DFT results

* an isolated pair of neutral La and Pt atoms, lowest electronic state found, relative to the separate atoms: scalar-relativistic Hartree-Fock (remark: not checked against measurements; lacks spin-orbit coupling, which matters here) interaction energy ΔE_int at 1.2 Å 132.0 eV, interaction energy ΔE_int at 1.3 Å 82.54 eV, interaction energy ΔE_int at 1.4 Å 51.35 eV, interaction energy ΔE_int at 1.5 Å 31.47 eV, interaction energy ΔE_int at 1.6 Å 18.75 eV, interaction energy ΔE_int at 1.8 Å 5.540 eV
* single gas-phase pair of neutral He and Ir atoms, state: lowest found, energy reference: free atoms: scalar-relativistic MP2 (remark: not checked against measurements; lacks spin-orbit coupling, which matters here; less sure, as one determinant describes the pair poorly) interaction energy ΔE_int at 1.5 Å 1.545 eV, interaction energy ΔE_int at 2.2 Å 0.361 eV